Computed values

crystal  space group  case  theory  remark  result  experimental value
Ta2NbW3C5  P1, No. 1  -  optB88-vdW  -  volume 12 Å³ per atom  -
hcp Co  -  -  PW91  -  net moment 1.6 μB per atom  saturation moment per atom = 1.7 μB (0 K)
SnF2 (001)  P41212, No. 92  t_film = 6.4 Å  PBE  -  ionization potential 5.6 eV  -
NiWO4 (001)  P2/c, No. 13  t_film = 7.3 Å  LDA  -  surface energy 1.6 J/m²  -
MoTe2  -  Bi substituting for Mo in a sheet, 25% Bi  PBE  doubtful  work function 4.5 eV  -
LaGd3O6  Pm  P substituting for O (site 1 of 6), 1 in 18  r²SCAN  doubtful: it includes the strain energy of another functional's geometry  substitution energy 5.9 eV  -
Hf2Zr2Se3STe4  -  two-dimensional structure  PBE  doubtful: it includes the strain energy of another functional's geometry  energy of mixing from HfZrSe2Te2 and HfZrS2Te2 as such sheets -0.377 meV/atom  -
3C-SiC (110)  F-43m, No. 216  slab thickness 7.7 Å, H-passivated  PBE0@PBE  -  electron affinity 2.4 eV  -
Zr3InCN3  P4/mmm, No. 123  -  LDA  doubtful  density of states within about 0.4 eV of the Fermi level 0.221 states/eV per atom  -
TiVC2  P4/mmm, No. 123  -  r²SCAN  -  volume 9 Å³ per atom  -
TaTi3Si4  Pmmm  W substituting for Ti (site 2 of 3), 1 in 12  PBEsol  -  substitution energy 1.1 eV  -
InAl3C3  P-6m2, No. 187  lead substitutional on indium (Pb(In)), substitution level 1/4  PBEsol  -  lattice constant a 3.402 Å; lattice constant c 9.479 Å; mean distance from the doped site to its 2 nearest neighbours 2.170 Å; change in volume per atom 0.407 %  -